First-principles data

When Nb2MoS5Se (Cm) is calculated with SCAN+rVV10, the volume is 19 Å³ per atom.
We ran DD-r2SCANH on chalcopyrite zinc germanium arsenide (I-42d) (uniaxial [100] strain of -3%) and found that its computed band gap is 0.9 eV. In experiments on unstrained ZnGeAs2 (chalcopyrite, I-42d), the band gap is 1.16 eV.
We ran LDA on Os6AlSi (P4/mmm) and found that its volume is 14 Å³ per atom.
We ran DD-RSH-CAM on Ga₂CuLiSe₂S₂ (C2) (under biaxial strain of -2.4% in the (010) plane) and found that its computed smallest direct gap is 3.102 eV.